HfZrS4 (P1) | DFT (PBEsol) (remark: doubtful: it includes the strain energy of another functional's geometry) | energy relative to the C2/m order with 33% unlike pairs 0.171 meV/atom
monoclinic Sc3In2Al3N8 (Cm), Cm order with 50% unlike pairs | HSEsol (remark: doubtful: it includes the strain energy of another functional's geometry) | energy relative to the C2/m order with 33% unlike pairs -0.647 meV/atom